Computed values

Compound, Space group, Method, Result
nickel orthotellurate, R3, r2SCAN+U, density 6.36 g/cm^3
platinum dioxide, P3̄m1, PBE, total magnetic moment per atom 0.00 μ_B/atom
CoF4, P21/c, r2SCAN+U, density 3.65 g/cm^3
NaCl-type gadolinium bismuthide, -, r2SCAN, max. atomic moment 7.10 Bohr magnetons; saturation magnetisation μ_0M_s 0.00 T; absolute value of the spin polarization at E_F 0.0 %; magnetic energy difference ΔE = E_other − E_FM (lowest-energy other order) -11 meV per magnetic atom
Ga₂MnKAs, P4/nmm, PBE, max. atomic moment 3.64 Bohr magnetons; saturation magnetisation μ_0M_s 0.00 T; absolute value of the spin polarization at E_F 0.0 %; magnetic energy difference ΔE = E_other − E_FM (lowest-energy other order) -324 meV per magnetic atom
Sr(OH)Cl·2H₂O, Cm, r2SCAN+rVV10, theoretical electronic band gap 5.35 eV
rubidium lead bromide, Pnma, HSE06, theoretical electronic band gap 4.18 eV
CoZr₆As₂, P6̄2m, r2SCAN, E_f -0.78 eV atom⁻¹
W₃CuTeI₅, P1̄, HSE06, theoretical electronic band gap 2.01 eV
Ir₂Eu, P6₃/mmc, r2SCAN, E_f -0.57 eV atom⁻¹
MnScGe, P6̄2m, r2SCAN, density 5.53 g/cm^3; E_hull (compound itself excluded from the hull) -48 meV atom⁻¹; cohesive energy 4.39 eV atom⁻¹; N(E_F) 0.61 per eV per atom
Ag₇O₆, R3̄m, r2SCAN, average volume per atom 17.9 Å3/atom